Calculations on the Nb2MoGa2 (100) surface [P4/mbm, #127] (13.5 Å film) with HSE06 yield a work function of 4.27 eV.
With r²SCAN+SOC, we obtain for the YScPd4Sn2 (11-20) surface [R-3m, #166] (4.6 Å film) a work function of 3.51 eV.
Calculations on the Sc4O5 (001) surface [I4/m, #87] (4.3 Å film) with PBEsol yield a work function of 2.32 eV.
With AM05, we obtain for the (10-10) surface of ScAuSn [P63mc] (7.8 Å film) a work function of 4.23 eV.
Calculations on the NiAu2 (110) surface [I4/mmm, #139] (6.0 Å film) with PBEsol yield a work function of 5.37 eV.
With PBEsol, we obtain for the Au3Ge2 (100) surface [P-1, #2] (14.7 Å film) a work function of 4.71 eV.
Calculations on the Sr3Ca4 (101) surface [I4/mmm, #139] (9.0 Å film) with r²SCAN+rVV10 yield a work function of 2.77 eV.
With TM, we obtain for the SrPtIn (010) surface [Pnma, #62] (4.5 Å film) a work function of 2.30 eV.
Calculations on the Ti2Pt3 (001) surface [Cmcm, #63] (9.2 Å film) with SG4 yield a work function of 4.48 eV.
Calculations on the Sc2SnN (11-20) surface [R-3m, #166] (9.8 Å film) with TASK yield a work function of 2.33 eV.
With PBEsol, we obtain for a thin (11-20)-oriented layer of Ba5Sr2 (about 10 Å thick ({110} on the underlying cubic axes), with La for the outermost Ba) a work function of 2.84 eV.
With MS-PBEl, we obtain for the RhSn4 (110) surface [Ccce, #68] (8.3 Å film) a work function of 4.22 eV.
With HSE06, we obtain for the TaRu3Co2Al4 (010) surface [Amm2, #38] (4.2 Å film) (remark: doubtful) a work function of 4.50 eV.
Calculations on the LaSc5Rh4 (110) surface [P4/mmm, #123] (9.1 Å film) with PBEsol yield a work function of 3.73 eV.
With r²SCAN+rVV10, we obtain for the (111) surface of Ni6Zn2N [Fm-3m] (16.6 Å film) a work function of 5.35 eV.
With WC, we obtain for the Co2Pt2Ni5 (100) surface [C2/m, #12] (10.2 Å film) a work function of 4.22 eV.
With HSE06, we obtain for the MgSc5Ni4 (110) surface [P4/mmm, #123] (8.9 Å film) a work function of 3.40 eV.
With PBEsol, we obtain for the YZn3 (001) surface [Pnma, #62] (9.9 Å film) a work function of 3.31 eV.
Calculations on the MgAgCu2 (100) surface [I4/mmm, #139] (5.8 Å film) with LDA (remark: doubtful: the k-mesh, or the interpolation on it, may be too coarse) yield a work function of 4.07 eV.
Calculations on a thin (311)-oriented layer of IrSn2 (about 8 Å thick, with Ga for the outermost Sn) with HISS yield a work function of 4.71 eV.
With HSE12, we obtain for the NbNiB2 (001) surface [Pnma, #62] (8.1 Å film) a work function of 4.63 eV.
Calculations on a 2D form of NbWSnS6 [Cm, #8] (2 layers) with r²SCAN+D3(BJ)-ATM yield a work function of 5.88 eV.
With PBEsol, we obtain for the (10-10) surface of Ca3AgGa3Sn2 [P-62m] (12.5 Å film) a work function of 3.21 eV.
Calculations on a 2D form of ScGe2Sb3Te8 [Cm, #8] (2 layers) with r²SCAN+rVV10 (remark: doubtful) yield a work function of 4.55 eV.